First-principles data

[PBE0-D3(BJ)] gas-phase reaction Sn(iPr)Cl3 → SnHCl3 + propene (remark: not checked against measurements): one-step enthalpic barrier at 298 K = 308.7 kJ mol⁻¹, STS − S_reactants at 298 K and 1 bar, single step = -4 J/(mol K)
[r2SCAN-D4//PBE0-D3(BJ)] gas-phase reaction HfCl3(O2CH) → HfHCl3 + CO2 (remark: not checked against measurements; the saddle lies below the separated products): one-step enthalpic barrier at 298 K = 166.0 kJ mol⁻¹
[PW6B95-D3(BJ)//ωB97X-D3(BJ)] gas-phase oxygen atom transfer (OAT) reaction of RhCl(CO) with N₂O forming RhOCl(CO) and N₂ (remark: the same calculation in ωB97M-V missed its lab check on activation energies): enthalpic barrier at 298 K from infinitely separated reactants along the triplet reaction path = 86.1 kJ mol⁻¹
[optB88-vdW//PBE0-D3(BJ)] gas-phase reaction Ni(tmeda)Cl2 → Ni(CH3N(CH2)CH2CH2N(CH3)CH3)Cl + HCl, tmeda: tetramethylethylenediamine (remark: the same calculation in ωB97M-V missed its lab check on main-group barriers; the saddle lies below the separated products; a bond opens before this saddle, over an unknown barrier): enthalpy barrier at 298 K for one step = 165.1 kJ mol⁻¹
[ωB97M(2)//PBE0-D3(BJ)] gas-phase reaction ZnCl(NiPr2) → ZnCl(NHiPr) + propene (remark: not checked against measurements): one-step enthalpic barrier at 298 K = 269.5 kJ mol⁻¹
[r2SCAN-D4//ωB97X-D3(BJ)] the gas-phase protolysis InF3 + HCOOH → In(HCOO)F2 + HF (remark: the same calculation in ωB97M-V missed its lab check on activation energies; the saddle lies below the separated products): H(TS) − H(separated reactants) at 298 K on the singlet (S = 0) surface = -98.9 kJ mol⁻¹
[PBE0-D3(BJ)//ωB97X-D3(BJ)] ligand-exchange reaction Si(CH₃)₃(N(CH₃)₂) + Zn(C₂H₅)₂ → Si(CH₂CH₃)(CH₃)₂(N(CH₃)₂) + Zn(C₂H₅)(CH₃) in the gas phase (remark: not checked against measurements): H(TS) − H(separated reactants) at 298 K on the singlet (S = 0) surface = 146.8 kJ mol⁻¹
[ωB97M-V//ωB97X-D3(BJ)] gas-phase reaction Si(OCH3)3(CH2CH2CH3) + SiF(OSiH3)3 → SiF(OCH3)2(CH2CH2CH3) + Si(OCH3)(OSiH3)3, second reactant: a molecular model of a fluoride; surface modeled: silica (remark: not checked against measurements; part of the path wasn't followed, so the barrier may be higher): H(TS) − H(separated reactants) at 298 K on the singlet (S = 0) surface = 50.4 kJ mol⁻¹
[PBE0-D3(BJ)//ωB97X-D3(BJ)] formation of WH(OH)(CO)₅ from W(CO)₅ and H₂O by gas-phase oxidative addition (remark: the same calculation in ωB97M-V missed its lab check on activation energies): H(TS) − H(separated reactants) at 298 K on the singlet (S = 0) surface = 85.5 kJ mol⁻¹
[ωB97M-V] the gas-phase reaction Ti(iBu)4 → TiH(iBu)3 + Me2C=CH2 (remark: not checked against measurements; the saddle lies below the separated products): one-step enthalpic barrier at 298 K = 108.9 kJ mol⁻¹, one-step activation free energy at 298 K and 1 bar = 118 kJ mol⁻¹, one-step activation free energy at 500 K and 1 bar = 121 kJ mol⁻¹, one-step activation free energy at 700 K and 1 bar = 124 kJ mol⁻¹, STS − S_reactants at 298 K and 1 bar, single step = -29 J/(mol K)
[r2SCAN-D4//ωB97X-D3(BJ)] gas-phase formation of SnCl₃I and HCl from SnCl₄ and HI by protonolysis (remark: the same calculation in ωB97M-V missed its lab check on activation energies): H(TS) − H(separated reactants) at 298 K on the singlet (S = 0) surface = 49.9 kJ mol⁻¹
[ωB97M-V//ωB97X-D3(BJ)] gas-phase abstraction from HfI₄ by SiH₃ to form HfI₃ and SiH₃I (remark: this method missed its lab check on activation energies; a lower saddle may exist; strong spin-orbit coupling is left out): activation enthalpy at 298 K relative to the separated reactants on the doublet surface = 31.7 kJ mol⁻¹
[PBE0-D3(BJ)//ωB97X-D3(BJ)] the gas-phase reaction SiCl3(CH2CH2CH3) + Si(OH)(OSiH3)3 → Si(OSiH3)3(OSiCl2(CH2CH2CH3)) + HCl, second reactant: a molecular model of a lone silanol; surface modeled: silica (remark: not checked against measurements; part of the path wasn't followed, so the barrier may be higher): H(TS) − H(separated reactants) at 298 K on the singlet (S = 0) surface = 44.1 kJ mol⁻¹
[r2SCAN-D4//PBE0-D3(BJ)] gas-phase reaction B(vinyl)Cl2 → BHCl2 + C2H2 (remark: not checked against measurements): one-step enthalpic barrier at 298 K = 247.3 kJ mol⁻¹
[ωB97M-V//PBE0-D3(BJ)] gas-phase reaction Ir(iPr-amd)(CO)2 + H2 → IrH(CO)2 + HiPr-amd, iPr-amd: N,N'-diisopropylacetamidinato (remark: not checked against measurements; the saddle lies below the separated products; oxidative addition wasn't searched): single-step enthalpy of the transition state relative to separated reactants at 298 K = 95.5 kJ mol⁻¹, Δ‡G (one step, 298 K, 1 bar, from separated reactants) = 136 kJ mol⁻¹, Δ‡G (one step, 500 K, 1 bar, from separated reactants) = 164 kJ mol⁻¹, Δ‡G (one step, 700 K, 1 bar, from separated reactants) = 192 kJ mol⁻¹
[rev-vdW-DF2//PBE0-D3(BJ)] gas-phase reaction SiCl(CH3)3 → Si(CH2)(CH3)2 + HCl (remark: the same calculation in ωB97M-V missed its lab check on main-group barriers; the saddle lies below the separated products): enthalpy barrier at 298 K for one step = 273.7 kJ mol⁻¹